First-principles data

Within r2SCAN+rVV10, barium platinate (BaPtO3) in No. 194 is found to have a volume of 15.1 Å³ per atom.